Computed values

In5Pt (#11), (100)-oriented surface, 4.2-Å-thick slab; HSE06; electronic DOS in a window of about ±0.4 eV centered on the Fermi energy: 0.522 states/eV per atom
Fe5Ge (#164), point defect Fe_Ge^{0}, simulation box of 36 atoms; r2SCAN; electronic DOS in a window of about ±0.4 eV centered on the Fermi energy: 0.527 states/eV per atom; spin polarization near EF: -31.95 %; total spin moment ms of the cell: 80.63 μ_B; largest on-site spin moment: 2.865 μ_B